optB88-vdW//rev-vdW-DF2 run on reaction AlH2(CH3CH(CH3)O)* → AlH(CH3CH(CH3)O)* + H* on Al-terminated γ-TiAl(110) (remark: this method puts whole depositions too far uphill) finished: reaction energy at infinite separation of the adsorbed species = -0.41 eV
rev-vdW-DF2 run on reaction Mo(CH2CHCH2)Cp(CO)* → Mo(CH2CHCH2)(Cp)* + CO* on Mo(110) (remark: this method puts whole depositions too far uphill) finished: reaction energy at infinite separation of the adsorbed species = 0.28 eV
r²SCAN+rVV10 run on amorphous HfO2 with 6.7 OH per nm², reaction O-H* + SiMe3(NMe2) → O-SiMe3* + HNMe2 (SiMe3(NMe2) = (dimethylamino)trimethylsilane), 1.19 nm² cell (remark: not checked against measurements; one patch of a glass that a learned potential made) finished: ΔE, separated reactants → adsorbed products = -1.16 eV
RPBE//rev-vdW-DF2 run on the reaction CHNH* → CNH* + H* on Si-terminated NbSi2(10-12) (remark: not checked against measurements) finished: reaction energy at infinite separation of the adsorbed species = -0.04 eV
optB88-vdW//rev-vdW-DF2 run on reaction Al(Me-amd)(CH3)* → Al(Me-amd)* + CH3* on Ru(10-15), Me-amd: N,N'-dimethylacetamidinate (remark: this method puts whole depositions too far uphill) finished: reaction energy at infinite separation of the adsorbed species = -0.39 eV
rev-vdW-DF2 run on the reaction CH3CH(CH3)NC(CH3)(O)NCH(CH3)CH3* → iPr-amd* + O* on Cu(111), iPr-amd: N,N'-diisopropylacetamidinate (remark: not checked against measurements) finished: reaction energy at infinite separation of the adsorbed species = -1.34 eV
optB88-vdW//rev-vdW-DF2 run on transfer of one H atom from adsorbed cyclo[C(CCH3)CCHCHCH] to the surface, giving cyclo[C(CCH2)CCHCHCH]*, on the silicon-terminated (111) facet of NiSi2 (remark: not checked against measurements) finished: reaction energy at infinite separation of the adsorbed species = 0.46 eV
RPBE//r²SCAN+rVV10 run on Nb(110) with 0.8 F per nm² on its terrace, etch step *NbOF2 + *F → NbOF3(g) (the Nb is an adatom, and takes F from the terrace), 1.23 nm² cell (remark: not checked against measurements; its electronic state is in doubt) finished: ΔEr for forming the separated products = 1.82 eV, ΔEr for forming the adsorbed products, before they desorb = 0.59 eV, reaction energy to the adsorbed product in its lowest form found = 0.17 eV